First-principles data

1. α-AlF3(01-12) at its fivefold site, ligand transfer F* + AlCl(CH3)2 → Cl* + AlF(CH3)2, which hands Cl to a top Al atom (originally bonded to 5 F), 1.92 nm² cell: r2SCAN+rVV10 (remark: not checked against measurements) energy of the deepest well located, relative to the separated reactants -2.81 eV